Simulation summary

Q: What does optB88-vdW on rev-vdW-DF2 geometries give for an ordered monolayer of the phosphonic acid C11H23O3P (R-PO(OH)2 → RPO3H* + H*, R = undec-10-enyl, H* on a surface anion) on bare (001) surface of the monoclinic polymorph of WO3 (remark: not checked against measurements; a small difference, which magnifies errors; at one density or more, protons moved, so the layer isn't quite the equation's product)?
A: The incremental reaction energy per added molecule (1.84 → 3.69 nm⁻², negative if exothermic) is -3.2 eV.

Q: What does optB88-vdW on rev-vdW-DF2 geometries give for an ordered monolayer of the thiol C18H38S (R-SH → RS* + ½ H2, R = octadecyl) on clean Ni(111) single-crystal surface (remark: not checked against measurements; a small difference, which magnifies errors)?
A: The incremental reaction energy per added molecule (3.85 → 4.81 nm⁻², negative if exothermic) is -3.9 eV and the incremental reaction energy per added molecule (4.81 → 5.50 nm⁻², negative if exothermic) is -3.8 eV.

Task: estimate the BEEF-vdW on rev-vdW-DF2 geometries result for an ordered monolayer of the sulfonic acid C8H18O3S (R-SO3H → RSO3* + ½ H2, R = octyl) on pristine TiN(100) (remark: not checked against measurements; a small difference, which magnifies errors).
Answer: incremental reaction energy per added molecule (3.20 → 3.74 nm⁻², negative if exothermic) -1.4 eV and incremental reaction energy per added molecule (3.74 → 4.48 nm⁻², negative if exothermic) -3.2 eV

Task: estimate the BEEF-vdW on rev-vdW-DF2 geometries result for an ordered monolayer of the sulfonic acid C6H6O3S (R-SO3H → RSO3* + H*, R = phenyl, H* on a surface anion) on bare SnO2(110) in the rutile structure (remark: not checked against measurements; sensitive to the slab's thickness; a small difference, which magnifies errors).
Answer: incremental reaction energy per added molecule (2.33 → 3.11 nm⁻², negative if exothermic) -1.5 eV

Q: What does r2SCAN+rVV10 on rev-vdW-DF2 geometries give for an ordered monolayer of the amine C18H39N (R-NH2 → RNH2*, R = octadecyl) on bare Ir(111) (remark: not checked against measurements; a thicker slab probably binds a little more strongly; a small difference, which magnifies errors)?
A: The incremental reaction energy per added molecule (3.93 → 4.49 nm⁻², negative if exothermic) is -1.5 eV and the incremental reaction energy per added molecule (4.49 → 5.24 nm⁻², negative if exothermic) is -1.1 eV.

Task: estimate the optB88-vdW on rev-vdW-DF2 geometries result for an ordered monolayer of the alcohol C18H38O (R-OH → RO* + ½ H2, R = octadecyl) on clean Ta(110) single-crystal surface (remark: not checked against measurements; a small difference, which magnifies errors).
Answer: incremental reaction energy per added molecule (3.72 → 4.35 nm⁻², negative if exothermic) -3.7 eV and incremental reaction energy per added molecule (4.35 → 5.21 nm⁻², negative if exothermic) -4.3 eV

Task: estimate the optB88-vdW on rev-vdW-DF2 geometries result for an ordered monolayer of the phosphonic acid C6H2F5O3P (R-PO(OH)2 → RPO3H* + ½ H2, R = pentafluorophenyl) on clean Al(111) single-crystal surface (remark: not checked against measurements; a thicker slab binds a little more weakly; a small difference, which magnifies errors).
Answer: incremental reaction energy per added molecule (2.90 → 3.63 nm⁻², negative if exothermic) -3.8 eV and incremental reaction energy per added molecule (3.63 → 4.15 nm⁻², negative if exothermic) -3.1 eV

Q: What does BEEF-vdW on rev-vdW-DF2 geometries give for an ordered monolayer of the thiol C4H10S (R-SH → RS* + H*, R = butyl, H* on a surface anion) on pristine MgO(100) (remark: not checked against measurements; a small difference, which magnifies errors; at one density or more, protons moved, so the layer isn't quite the equation's product)?
A: The incremental reaction energy per added molecule (3.25 → 3.79 nm⁻², negative if exothermic) is -1.0 eV and the incremental reaction energy per added molecule (3.79 → 4.55 nm⁻², negative if exothermic) is -0.6 eV.

Q: What does BEEF-vdW on rev-vdW-DF2 geometries give for an ordered monolayer of the sulfonic acid C10H5F17O3S (R-SO3H → RSO3* + H*, R = 1H,1H,2H,2H-perfluorodecyl, H* on a surface anion) on bare β-Ga2O3(010) (remark: not checked against measurements; the uncoated surface has a lower, rebuilt form; a small difference, which magnifies errors)?
A: The incremental reaction energy per added molecule (1.46 → 2.91 nm⁻², negative if exothermic) is -2.8 eV.

Q: What does rev-vdW-DF2 give for an ordered monolayer of the carboxylic acid C13H26O2 (R-COOH → RCOO* + H*, R = dodecyl, H* on a surface anion) on pristine AlN(10-10) (remark: not checked against measurements; a small difference, which magnifies errors)?
A: The incremental reaction energy per added molecule (2.59 → 3.24 nm⁻², negative if exothermic) is -5.8 eV and the incremental reaction energy per added molecule (3.24 → 4.32 nm⁻², negative if exothermic) is -3.2 eV.

Q: What does BEEF-vdW on rev-vdW-DF2 geometries give for an ordered monolayer of the amine C8H19N (R-NH2 → RNH2*, R = octyl) on pristine GaN(10-10) (remark: not checked against measurements; a small difference, which magnifies errors; at one density or more, protons moved, so the layer isn't quite the equation's product)?
A: The incremental reaction energy per added molecule (2.43 → 3.04 nm⁻², negative if exothermic) is -3.5 eV and the incremental reaction energy per added molecule (3.04 → 4.06 nm⁻², negative if exothermic) is -1.3 eV.

Task: estimate the optB88-vdW on rev-vdW-DF2 geometries result for an ordered monolayer of the thiol C12H10S (R-SH → RS* + H*, R = biphenyl-4-yl, H* on a surface anion) on bare TiO2(110) in the rutile structure (remark: not checked against measurements; sensitive to the slab's thickness; a small difference, which magnifies errors).
Answer: incremental reaction energy per added molecule (2.61 → 3.49 nm⁻², negative if exothermic) -1.2 eV

Task: estimate the BEEF-vdW on rev-vdW-DF2 geometries result for an ordered monolayer of the phosphonic acid C12H27O3P (R-PO(OH)2 → RPO3H* + ½ H2, R = dodecyl) on clean Ta-terminated θ-TaN(0001) (remark: not checked against measurements; the uncoated surface has a lower, rebuilt form; a small difference, which magnifies errors; at one density or more, a head's P has sunk onto the metal, so it's no plain phosphonate; at one density or more, a packing with broken molecules is lower, so the layer may not last; at one density or more, a proton has passed between the heads, so the equation gives their average form).
Answer: incremental reaction energy per added molecule (3.84 → 4.48 nm⁻², negative if exothermic) -2.4 eV

Q: What does BEEF-vdW on rev-vdW-DF2 geometries give for an ordered monolayer of the silanetriol C6H3F5O3Si (O-H* + R-Si(OH)3 → O-Si(OH)2R* + H2O, R = pentafluorophenyl) on α-quartz SiO2(0001) surface with a geminal silanol density of 9.7 nm⁻² (remark: not checked against measurements; the silanes aren't cross-linked; a small difference, which magnifies errors; at one density or more, includes a rearrangement of the surface)?
A: The incremental reaction energy per added molecule (2.44 → 3.25 nm⁻², negative if exothermic) is 0.3 eV.

Task: estimate the rev-vdW-DF2 result for an ordered monolayer of the amine C10H6F17N (R-NH2 → RNH2*, R = 1H,1H,2H,2H-perfluorodecyl) on clean Rh(111) single-crystal surface (remark: not checked against measurements; a small difference, which magnifies errors).
Answer: incremental reaction energy per added molecule (2.30 → 2.68 nm⁻², negative if exothermic) -1.9 eV and incremental reaction energy per added molecule (2.68 → 3.22 nm⁻², negative if exothermic) -1.2 eV

Q: What does r2SCAN+rVV10 on rev-vdW-DF2 geometries give for an ordered monolayer of the sulfonic acid C4H10O3S (R-SO3H → RSO3* + ½ H2, R = butyl) on clean Pt(111) single-crystal surface (remark: not checked against measurements; a small difference, which magnifies errors; at one density or more, includes a rearrangement of the surface)?
A: The incremental reaction energy per added molecule (3.75 → 4.28 nm⁻², negative if exothermic) is -2.0 eV and the incremental reaction energy per added molecule (4.28 → 5.00 nm⁻², negative if exothermic) is -0.4 eV.